* V₂MgS₅O (Cm): PET-OMAD-S (machine-learned potential) volume 18.8 A^3/atom